Calculated properties

Crystal; Space group; Case; Functional; Remark; Isotropic ⁷⁵As hyperfine coupling a [MHz]; Axial ⁷⁵As hyperfine coupling b (A∥ = a + 2b) [MHz]
hexagonal GaN; -; (As_N + P_N) complex, charge +1, spin 1/2, about C1 symmetry, nucleus: As with 4 Ga at 2.29 to 2.35 Å, part of the defect and with the most spin; DFT-HSE06; "the isotropic part lacks core polarization; in a test radical the isotropic part was over 25% off the all-electron value"; 114; 129
zinc-blende GaAs; F-43m; Ga on As's site next to Si on As's site, charge 0, spin 1/2, about C1 symmetry, nucleus: As with 4 Ga at 2.45 to 2.47 Å, 4.01 Å from the atom with the most spin; r²SCAN on HSE06 geometries; "sensitive to the k-mesh; the isotropic part lacks core polarization; in a test radical the isotropic part was over 25% off the all-electron value"; 38.0; 25.0